Simulation summary

DFT (r2SCAN) run on Ag3RbS2 (No. 12) finished: formation energy = -0.49 eV/atom
DFT (r2SCAN) run on O5Tl4W (No. 4) finished: formation energy = -1.40 eV/atom
r2SCAN+rVV10 run on HgB3O5 (P-1) finished: formation energy = -2.18 eV/atom
DFT (PBE) run on Au4Mg (No. 87) finished: formation energy = -0.33 eV/atom